Computed values

Cd2CuZnO4 (P-42m, tetragonal) by PBEsol → electronic DOS in a window of about ±0.4 eV centered on the Fermi energy 0.416 states/eV per atom, spin polarisation near the Fermi level -24.28 %, Voigt–Reuss–Hill shear modulus 16.20 GPa, Hill-averaged Young's modulus 45.24 GPa, highest Γ-point phonon frequency of the simulation cell 521.7 1/cm, maximum local spin moment 0.571 Bohr magnetons
BaPtTe (P-6m2, hexagonal) by N12 → formation energy per atom -1.03 eV/atom
Ti3Pt2NiGa3 (P-62m, hexagonal) by PBEsol+DMFT → theoretical Eg 0.00 eV
B2Se2ClF (Amm2, orthorhombic) by r²SCAN+D4 → mean atomic volume 23.4 Å^3/atom